formula  symmetry  theory  calculated band-gap energy [eV]
K2CdGeSe4  I-42m  SCAN  2.17